DFT results

crystal, method, remark, result
hexagonal C(0001) deposited on orthorhombic PtSi(101), r2SCAN+rVV10, -, separation work 0.46 J m-2; minimum interfacial distance 3.36 Å; work function of the film minus that of the substrate -1.13 eV
R-3c In5Cl9(10-11) on P42/mnm SnO2(110), r2SCAN+rVV10, -, separation work 0.81 J m-2; minimum interfacial distance 2.09 Å; dipole-induced potential shift at the interface 0.29 eV
I41/a BaWO4(001) on F-43m SiGe(110), r2SCAN+rVV10, -, separation work 0.68 J m-2; minimum interfacial distance 1.74 Å; dipole-induced potential shift at the interface -1.94 eV
pyrite-type CuS2(110) deposited on hexagonal GaN(11-20), r2SCAN+rVV10, this method failed a lab check: work of separation, separation work 0.84 J m-2